| formula | space group | theory | remark | bulk over shear modulus | longitudinal sound speed [km/s] | transverse sound speed [km/s] | mean sound speed [km/s] | Debye temperature [K] | minimum lattice thermal conductivity [W/(m K)] |
|---|---|---|---|---|---|---|---|---|---|
| La2RhB10 | Pbam | DFT-r2SCAN | metallic, and in good metals electrons carry most of the heat | 1.28 | 8.20 | 5.07 | 5.59 | 752 | 2.1 |
| Mg4NiIn | Immm | DFT-r2SCAN | metallic, and in good metals electrons carry most of the heat | 2.11 | 4.62 | 2.49 | 2.78 | 304 | 0.72 |
| ScWO4 | Cmmm | r2SCAN+U | - | 2.14 | 7.14 | 3.83 | 4.28 | 561 | 1.6 |
| Y2Pt4ZnAl3 | P-4m2 | DFT-r2SCAN | metallic, and in good metals electrons carry most of the heat | 3.88 | 4.31 | 1.89 | 2.13 | 242 | 0.65 |
| Ba4AlNbO8 | Cmmm | DFT-r2SCAN | - | 2.08 | 5.41 | 2.93 | 3.27 | 392 | 1.0 |
| Sr2PdCu | R3m | r2SCAN+rVV10 | metallic, and in good metals electrons carry most of the heat | 2.45 | 3.06 | 1.58 | 1.77 | 166 | 0.35 |
| TaRuIrGa | I-4m2 | DFT-r2SCAN | metallic, and in good metals electrons carry most of the heat | 2.40 | 5.22 | 2.70 | 3.02 | 366 | 0.98 |
| C10H12S4 | P-1 | r2SCAN+rVV10 | - | 1.73 | 3.84 | 2.19 | 2.44 | 332 | 0.96 |
| silver tricyanomethanide (AgC4N3) | Ima2 | r2SCAN+rVV10 | - | 6.89 | 3.55 | 1.24 | 1.41 | 171 | 0.56 |
| Y2TiS5 | Pnma | DFT-r2SCAN | - | 1.90 | 6.12 | 3.40 | 3.79 | 421 | 1.0 |
| Gd(SeO3)Cl | Pnma | DFT-r2SCAN | - | 2.09 | 3.79 | 2.05 | 2.29 | 255 | 0.61 |
| Ba2Mg7 | R-3m | DFT-r2SCAN | metallic, and in good metals electrons carry most of the heat | 1.74 | 4.18 | 2.39 | 2.65 | 251 | 0.51 |
| LaGaOSe2 | Pca2_1 | DFT-r2SCAN | - | 1.68 | 4.17 | 2.40 | 2.67 | 283 | 0.64 |
| sulvanite-type Cu3TaSe4 | P-43m | DFT-r2SCAN | - | 1.55 | 3.35 | 1.97 | 2.19 | 230 | 0.51 |
| Mn(AsF6)2 | P-1 | r2SCAN+U+rVV10 | - | 1.68 | 3.39 | 1.95 | 2.17 | 280 | 0.76 |
| Sc3Au2Al7 | R-3m | DFT-r2SCAN | metallic, and in good metals electrons carry most of the heat | 1.62 | 5.86 | 3.41 | 3.79 | 432 | 1.0 |